Calculated properties

With PBE0-D3(BJ), we obtain for the gas-phase reaction Al(CH2CHCH2)I2 → AlI + CH2CHCH2I (remark: the same calculation in ωB97M-V missed its lab check on main-group barriers; the saddle lies below the separated products; a bond opens before this saddle, over an unknown barrier) a ΔH‡ at 298 K for one step of 227.2 kJ/mol and a ΔS‡ at 298 K and 1 bar for one step of -10 J/(mol K).

Calculations on B at the Mg position (B(Mg)) in magnesium oxide (MgO) (defect charge -1, B in a relaxed off-site position, scattering by free carriers excluded, 1e20 defects per cm³) with PBEsol (partly with r²SCAN force constants) + T-matrix and Boltzmann transport (remark: the same calculation in r2SCAN missed its lab check on dopants that give free carriers; the defect's scattering is probably a little low) yield a κ_L reduction at 300 K of 33 % and an excess thermal resistivity at 300 K of 8.9 m K/kW.

Calculations on the gas-phase dissociation PO(OMe) → P(OMe) + O with PBE0-D3(BJ)//ωB97X-D3(BJ) (remark: not checked against measurements) yield a bond cleavage energy at 0 K of 6.87 eV.

Calculations on gaseous Cu(CO)⁻ (singlet, in loosely held pieces, anion of: carbonylcopper) with ωB97X-D3(BJ) (remark: a ground state's spin is unsure) yield an interatomic distance d(Cu-C) of 3.700 Å.

With HSE06-D3(BJ)//r²SCAN+rVV10 with a CCSD(T) cluster correction, we obtain for the etch step (*O)SiF3 + HBr(g) → *OH + SiBrF3(g) (HBr breaking the last Si-O back bond; once the site has reacted with 1 HF) on (0001) face of alpha-quartz SiO₂ bearing 9.7 geminal silanols per square nanometer (supercell cross-section 1.44 nm²) (remark: r2SCAN+rVV10 missed its lab check on barriers) an E_act (adsorbed reactants → TS) of 1.75 eV, an E(TS) − E(separated reactants) of 1.50 eV, a ΔE‡_rev (adsorbed products → TS) of 1.48 eV and an effective activation energy E_a,eff (largest rise from any state to any subsequent state, desorption included) of 1.75 eV.

With r²SCAN+rVV10, we obtain for a neutral Sn atom on Si's site in clean Si(001)-2×1, with its top layer of P (slab area 2.36 nm² per cell) (remark: this method missed its lab check) a segregation energy from the ninth atomic layer to the second atomic layer (negative if favourable) of -0.57 eV, a segregation energy from the ninth atomic layer to the third atomic layer (between the dimer rows) (negative if favourable) of -0.50 eV, a segregation energy from the ninth atomic layer to the fourth atomic layer (between the dimer rows) (negative if favourable) of -0.34 eV, a segregation energy from the ninth atomic layer to the fourth atomic layer (under a dimer row) (negative if favourable) of 0.28 eV and a segregation energy from the ninth atomic layer to the sixth atomic layer (negative if favourable) of -0.02 eV.

Calculations on the Si-vacancy pair (Si(Al)–V(Al)) in alpha-alumina (R-3c, No. 167) (charge 0, spin 1, about C1 symmetry, nucleus: O with 3 Al at 1.77 to 1.85 Å, 3.11 Å from the atom with the most spin) with hybrid DFT (HSE06) yield a smallest-magnitude principal value of the ¹⁷O hyperfine tensor of -0.89 MHz, an intermediate-magnitude principal value of the ¹⁷O hyperfine tensor of -1.41 MHz, a largest-magnitude principal value of the ¹⁷O hyperfine tensor of -14.9 MHz and a core-polarization contribution to the ¹⁷O isotropic hyperfine coupling constant of 3.80 MHz.

Calculations on the gas-phase dissociative electron attachment e⁻ + tBu-dad → (CH3)3CNCHCHNC(CH2)(CH3)2⁻ (rearranged) + H (parent molecule: 1,4-di-tert-butyl-1,4-diazabutadiene) with PBE0-D3(BJ)//ωB97X-D3(BJ) (remark: not checked against measurements) yield a 0 K thermochemical threshold energy of 2.42 eV.